Calculated properties

interstitial H near the interface of nitrided SiO2 on 4H-SiC(11-20), 4.9 Å into the amorphous SiO2 from interface 2, bonded to 1 O at charge +1, bonded to 1 Si at charge -1 / TASK (remark: one site in one model; its depth differs with its charge; the same calculation in HSE06 missed its lab check) / Et − Ev (+1/-1), 4H-SiC: 1.77 eV